Computed values

At the r²SCAN level, rhombohedral AlCr₃Ta₂ (R-3m) shows a L* of 82, a colour parameter a* of -1, a colour coordinate b* of 2 and a CIELAB chroma C* of 2.
According to r2SCAN+rVV10, triclinic C₂₄H₂₆N₄S₂ (P-1) has a valence-band hole effective mass at an angle of 6° to a of 5.2 m_e and a hole effective mass m_h* at 6° from [001] of 29 m_e.
According to r²SCAN, MoCo2B4 (Immm) has a 4d orbital population per Mo atom (occupied states) of 5.1, a Mo 4d-band center vs. E_F (occupied states) of -4.76 eV, a 3d orbital population per Co atom (occupied states) of 7.8, a Co 3d-band center vs. E_F (occupied states) of -2.55 eV, a 2p orbital population per B atom (occupied states) of 2.5 and a B 2p-band center vs. E_F (occupied states) of -6.23 eV.
According to r²SCAN, monoclinic Sn₂Ga₃In₄ (C2/c) has a DOS at the Fermi level (SOC included) of 0.39 per eV per atom.
At the HSE level, orthorhombic FeEu₃O₆ (Cmc2₁) shows a maximum absolute site-projected moment within Eu spheres of 5.90 Bohr magnetons, a maximum absolute site-projected moment within Fe spheres of 3.76 Bohr magnetons and a maximum absolute site-projected moment within O spheres of 0.21 Bohr magnetons.
According to r2SCAN shifted to the HSE06 gap, monoclinic Zr₂La₂O₇ (C2/m) has a photon energy hν at the 1 per micron onset of direct absorption of 6.23 eV, a computed E_onset − E_g of 0.60 eV, a photon energy hν at the 10 per micron onset of direct absorption of 6.57 eV, a 589 nm absorption coefficient due to k-conserving transitions of 0.00 per μm and a limiting efficiency of a 0.5-micrometre-thick solar cell based on the direct absorption spectrum of 0.0 %.
According to r2SCAN+rVV10, monoclinic Pu₂TlLiTe₄ (Cm) has a saturation magnetisation μ_0M_s of 0.22 T.
At the r2SCAN+rVV10 level, monoclinic ThCaK₂S₄ (P2/m) shows a DOS-weighted average of E − E_VBM over occupied S 3p states of -1.19 eV.